Within r²SCAN+rVV10, MoVTe4 (P-3m1) is found to have an a of 3.571 angstrom and a unit cell dimension c of 28.15 angstrom.